## alpha-quartz SiO2 (space group P3221), S on O's site next to interstitial H, charge -1, C1 symmetry, atom: the defect's H, with 1 Si as neighbours
r2SCAN results
Einstein frequency along the stiffest axis (all other atoms fixed): 2206 cm-1
middle principal Einstein frequency of the atom with the rest of the lattice held fixed: 1127 cm-1
lowest principal Einstein frequency of the atom with the rest of the lattice held fixed: 1053 cm-1

## β-silicon carbide, complex formed by a C-site vacancy and a P-for-Si substitution, 3C polytype, charge +2, C3v symmetry, atom: the defect's P, with 3 C as neighbours
r2SCAN results
Einstein frequency along the stiffest axis (all other atoms fixed): 460 cm-1
middle principal Einstein frequency of the atom with the rest of the lattice held fixed: 459 cm-1
lowest principal Einstein frequency of the atom with the rest of the lattice held fixed: 338 cm-1